Calculated properties

Task: estimate the HSEsol result for the (010) surface of orthorhombic GdF3 (slab thickness = 10.4 Å).
Answer: ionization potential (IP) 10.53 eV

Q: What does r²SCAN give for tetragonal ZnIrMg6 in #139?
A: The lattice parameter a is 4.550 Å and the lattice parameter c is 14.46 Å.

Task: estimate the r²SCAN result for Br on the Cl site in tetragonal EuFCl in #129 (substitution level 1/8).
Answer: net spin magnetisation per cell 56 μB and max. atomic spin moment ms 6.595 μB

Q: What does r2SCAN+D3(BJ) give for the (010) surface of monoclinic Sn5S6 in #12 (slab thickness = 11.2 Å)?
A: The electron affinity (EA) is 4.36 eV.

Q: What does HSE06 give for NiPd7B4 in Cm?
A: The electronic density of states near the Fermi level (within about 0.4 eV) is 0.211 states/eV per atom.

Q: What does LDA give for the (110) surface of BeZnS2 in I-42d (5.4 Å film) (remark: doubtful: it includes the strain energy of another functional's geometry)?
A: The surface energy σ is 0.92 J m⁻².

Q: What does PET-OMAD-S+D3(BJ) (machine-learned potential) give for a sheet of WMoSSe3 in Pm (2 layers)?
A: The cleavage energy Ecl is 0.92 J m⁻².

Task: estimate the r²SCAN result for rhombohedral Ni2Co2Fe3 in #160.
Answer: net magnetization 1.92 μB/atom

Q: What does HSE06 give for the (101) surface of Ta5Nb4Pd in P4/mmm (12.8 Å film)?
A: The calculated E_gap is 0.00 eV.

Task: estimate the MACE-MPA-0 (machine-learned potential) result for tetragonal Th2NBiO in #119.
Answer: mean atomic volume 21.5 Å³ per atom

Task: estimate the PBEsol result for hexagonal NiPtCo4 in #191.
Answer: electronic density of states near the Fermi level (within about 0.4 eV) 1.082 states/eV per atom, electron spin polarization in an energy window around EF -69.15 % and max. atomic spin moment ms 1.802 μB

Task: estimate the BEEF-vdW result for Al substituting for Ni in NiZrGeAs in P4/nmm (1 in 8).
Answer: electronic density of states near the Fermi level (within about 0.4 eV) 0.474 states/eV per atom